First-principles data

Task: estimate the r²SCAN+SOC result for RhW3 (Pm-3n).
Answer: electronic density of states near the Fermi level (within about 0.2 eV) 1.062 states/eV per atom